At the r2SCAN on HSE06 geometries level, the Sn-Ca pair (Sn_Ga–Ca_Ga) in wurtzite gallium mononitride (charge +1, spin 1/2, about C1 symmetry, nucleus: Ga with 4 N at 1.92 to 1.99 Å, 1.99 Å from the atom with the most spin) shows a nuclear quadrupole coupling constant (NQCC) of gallium-69 of 22.9 MHz and a spin density integrated over the atom's Voronoi cell of -0.006 electrons.